DFT results

At the LDA level, the (010) surface of Y6BiSe5 (C2/m) (18.4 Å film) shows a work function of 3.11 eV.